HSE06 run on wurtzite gallium(III) nitride (P6_3mc, No. 186), Zn–vacancy complex (Zn_Ga–v_Ga), charge -1, spin 3/2, about C1 symmetry, nucleus: Ga with 4 N at 1.90 to 1.97 Å, 1.9 Å from the atom with the most spin finished: CQ(⁶⁹Ga) = 14.1 MHz, asymmetry parameter η = 0.83, spin density integrated over the atom's Voronoi cell = -0.004 electrons, integrated s spin density inside the atomic PAW sphere = -0.006 electrons, integrated p spin density inside the atomic PAW sphere = -0.011 electrons, d-orbital spin population in the atom's PAW sphere = 0.010 electrons